Within LDA, the (110) surface of SnGe in F-43m (8.6 Å film, hydrogen-capped) is found to have an EA of 3.4 eV.
NaCl-type KH(110) (7.9 Å thick) was studied in PBEsol, where its EA equals 0.9 eV.
Within LDA, ferroelectric orthorhombic HfO2(100) (10.4 Å thick) is found to have an EA of 3.3 eV. Measurements on HfO2 (phase not stated) find an electron affinity of 2.7 eV.
Within LDA, a two-dimensional (2D) nanosheet of ordered InTe0.5Se0.25S0.25 in Cm, #8 (2-layer-thick film) (remark: doubtful) is found to have an EA of 4.6 eV.
B2 CsI(110) (19.1 Å thick) was studied in RPBE+D3(BJ), where its EA equals 1.2 eV. In the lab, CsI (Pm-3m) shows an electron affinity of 0.1 eV.
ordered Cd0.5Hg0.5Se0.5Te0.5(11-20) in P3m1, #156 (4.6 Å thick) was studied in PBE, where its EA equals 3.8 eV.
Within HSE06, the (001) surface of rock-salt PbTe in Fm-3m (16.1 Å film) is found to have an EA of 3.6 eV. In experiments on PbTe (cubic, Fm-3m), the electron affinity is 4.6 eV (298 K).
Within SCAN, the (11-20) surface of MgCdTe2 in R3m (11.4 Å film) is found to have an EA of 3.6 eV.
Within rSCAN, zinc-blende Si0.5Ge0.5(110) in F-43m, #216 (15.7 Å slab, dangling bonds saturated with H) is found to have an EA of 3.5 eV.
Within LDA, the (11-20) surface of InGaSb2 in P3m1 (6.7 Å film) is found to have an EA of 4.5 eV.
Within PBEsol, the (10-10) surface of Cs2ClBr in R-3m (5.9 Å film) is found to have an EA of 1.4 eV.
A two-dimensional (2D) nanosheet of ordered W0.5Mo0.5Se2 in Pmma, #51 (2-layer-thick film) was studied in LDA, where its EA equals 4.2 eV.
Within LDA, a two-dimensional (2D) nanosheet of ordered ScSbSe1.5S0.5Te (remark: doubtful) is found to have an EA of 5.0 eV.
Within PBE, BaCuP(11-20) in P6_3/mmc, #194 (4.1 Å thick) is found to have an EA of 1.5 eV.
pyrite PdSe2(010) (6.3 Å thick) was studied in r2SCAN, where its EA equals 5.1 eV. Experimentally, PdSe2 (Pbca) has an electron affinity of 4.35 eV (nanostructure, 10.5 nm thick nanosheet).
Within PBE+D3(BJ), a two-dimensional (2D) nanosheet of ordered InSe0.5S0.5 in R3m, #160 (4-layer-thick film) (remark: doubtful) is found to have an EA of 5.2 eV.
Within HSE06@PBE, GaAlO3(10-11) in R-3, #148 (16.1 Å thick) is found to have an EA of 3.8 eV.
Within PBE, a (110)-cut slab of KF (thickness: approx. 11 Å) is found to have an EA of 0.9 eV.
Within LDA, wurtzite SnC(11-20) (3.5 Å slab, dangling bonds saturated with H) is found to have an EA of 2.0 eV.
rutile-type ZrO2(001) in P4_2/mnm, #136 (6.5 Å thick) was studied in PBE, where its EA equals 2.3 eV. When ZrO2 (phase not stated) is measured, the electron affinity is 2.4 eV.
layered hexagonal AlN(11-20) (9.9 Å thick) was studied in r²SCAN+D3(BJ), where its EA equals 2.2 eV. Measurements on AlN (phase not stated) find an electron affinity of 1.9 eV (clean surface, approximate).
ZrSiO4(110) in I4_1/amd, #141 (7.0 Å thick) was studied in HSE06@PBE, where its EA equals 2.7 eV.
CaPbF4(010) in P2_1/m, #11 (5.6 Å thick) was studied in PBEsol, where its EA equals 1.7 eV.
In2O3(100) in Pbcn, #60 (15.9 Å thick) was studied in PBEsol, where its EA equals 4.9 eV. As measured, In2O3 (Ia-3) has an electron affinity of 4.5 eV.
Within PBEsol, LiC(010) in Immm, #71 (7.2 Å thick) is found to have an EA of 3.6 eV.
Within PBE, ordered Ga0.5Al0.5N(11-20) in P3m1, #156 (7.9 Å thick) is found to have an EA of 3.5 eV.
An iodine substitutional on selenium (site 1 of 3) in a sheet of Sb2Se3 (5.56% I doping) was studied in LDA (remark: doubtful), where its EA equals 4.6 eV.
wurtzite ZnSe(10-10) (13.8 Å thick) was studied in rev-vdW-DF2, where its EA equals 4.2 eV. As measured, ZnSe (F-43m) has an electron affinity of 4.09 eV (300 K).
Within PBEsol, the (11-20) surface of SnSiGe2 in R3m (6.2 Å film, hydrogen-capped) is found to have an EA of 3.4 eV.
Within PBE, an arsenic substitutional on tellurium (site 3 of 3) in a sheet of ordered AlTe0.5Se0.5 (16.7% As doping) is found to have an EA of 5.1 eV.
Within HSE06@PBE, a two-dimensional (2D) nanosheet of Cd2ZnCl6 in C2/m, #12 (1-layer-thick film) is found to have an EA of 3.5 eV.
The (100) surface of Si5C in I-4m2 (3.6 Å film, hydrogen-capped) was studied in PBE, where its EA equals 3.3 eV.